{"formula": "atomic H adsorbed on Ru(0001) precovered with 1.9 acac per nm²", "case": "1.59 nm² cell, acac: acetylacetonate", "xc": "RPBE//rev-vdW-DF2", "remark": "the same calculation in rev-vdW-DF2 missed its lab check on clean surfaces; the clean surface's cell may differ in width", "coverage-induced change in adsorption energy from the clean surface (positive if weaker) [eV]": 0.12}
{"formula": "H₂ on Mo(110) in the presence of preadsorbed Cp (1.7 × 10¹⁴ cm⁻²)", "case": "supercell area of 1.75 nm²", "xc": "rev-vdW-DF2", "remark": "this method missed its lab check on clean surfaces; it may split as it lands; the clean surface's cell may differ in width", "coverage-induced change in adsorption energy from the clean surface (positive if weaker) [eV]": 0.02}